Computed values

At the revTPSS level, Bi2 Rb1 (Fd-3m, No. 227) shows a volume of 36.3 Å³ per atom.